Computed values

We ran r²SCAN on a neutral missing Ga atom (site 1 of 3) in In3Ga3As5Sb (P3m1, trigonal) (36 atoms/cell) and found that its mean outward shift of the defect site's first shell of neighbours is -0.093 Å and its largest shift of a host atom is 0.316 Å.
We ran r²SCAN on a neutral missing Al atom in FeSi-type AlPt (32 atoms/cell) and found that its mean outward shift of the defect site's first shell of neighbours is 0.008 Å and its largest shift of a host atom is 0.067 Å.
When a neutral missing Pd atom in pyrite-type PdAs2 (24 atoms/cell) is calculated with GGA-PBE, the mean outward shift of the defect site's first shell of neighbours is -0.125 Å and the largest shift of a host atom is 0.147 Å.
When a neutral Mo vacancy in WMo (Cmmm) (32-atom cell) is calculated with GGA-PBE, the mean outward shift of the defect site's first shell of neighbours is -0.018 Å and the largest shift of a host atom is 0.029 Å.
We ran r²SCAN on a neutral missing Ti atom (site 1 of 3) in Ti5NbRu6 (I4/mmm, tetragonal) (24 atoms/cell) and found that its mean outward shift of the defect site's first shell of neighbours is 0.015 Å and its largest shift of a host atom is 0.117 Å.
When a neutral missing La atom in KLaTi2O6 (P4/mmm, tetragonal) (40 atoms/cell) is calculated with LDA, the mean outward shift of the defect site's first shell of neighbours is 0.106 Å and the largest shift of a host atom is 0.129 Å.
When a neutral Ni vacancy (site 2 of 4) in Ni7Sn4 (P-6m2) (33-atom cell) is calculated with GGA-PBE, the mean outward shift of the defect site's first shell of neighbours is 0.000 Å and the largest shift of a host atom is 0.243 Å.
When a neutral Mo-on-Te antisite defect (site 2 of 4) in ordered W0.25Mo0.75Te2 (Pmm2, orthorhombic) (24 atoms/cell) is calculated with rVV10, the mean outward shift of the defect site's first shell of neighbours is -0.214 Å and the largest shift of a host atom is 0.227 Å.
When a neutral missing Te atom (site 2 of 2) in Ge7SeTe6 (R3, rhombohedral) (28 atoms/cell) is calculated with r²SCAN (remark: doubtful: a label or description may not fit the structure that was computed), the mean outward shift of the defect site's first shell of neighbours is -0.721 Å and the largest shift of a host atom is 3.404 Å.
We ran GGA-PBE on a neutral missing F atom in AgHF2 (R-3m, rhombohedral) (52 atoms/cell) and found that its mean outward shift of the defect site's first shell of neighbours is -0.055 Å and its largest shift of a host atom is 0.682 Å.
When a neutral P-on-As antisite defect in ordered InP0.25As0.25Sb0.5 (R3m, rhombohedral) (32 atoms/cell) is calculated with r²SCAN, the mean outward shift of the defect site's first shell of neighbours is -0.057 Å and the largest shift of a host atom is 0.071 Å.
When a neutral missing W atom in WB (C2/c, monoclinic) (32 atoms/cell) is calculated with r²SCAN, the mean outward shift of the defect site's first shell of neighbours is -0.065 Å and the largest shift of a host atom is 0.117 Å.
When a neutral Hf-on-Ti antisite in Sr2HfTiO6 (I4/m) (40-atom cell) is calculated with GGA-PBEsol, the mean outward shift of the defect site's first shell of neighbours is 0.077 Å and the largest shift of a host atom is 0.141 Å.
We ran GGA-PBE on a neutral missing Ga atom (site 1 of 3) in ordered In0.5Ga0.5P (Cm, monoclinic) (36 atoms/cell) and found that its mean outward shift of the defect site's first shell of neighbours is -0.043 Å and its largest shift of a host atom is 0.161 Å.
When a neutral missing Sb atom (site 1 of 2) in GeSb2S4 (R3m, rhombohedral) (28 atoms/cell) is calculated with rev-vdW-DF2, the mean outward shift of the defect site's first shell of neighbours is 0.026 Å and the largest shift of a host atom is 0.735 Å.
When a neutral P vacancy (site 5 of 6) in InAl5P6 (P3m1) (48-atom cell) is calculated with r²SCAN, the mean outward shift of the defect site's first shell of neighbours is -0.131 Å and the largest shift of a host atom is 0.370 Å.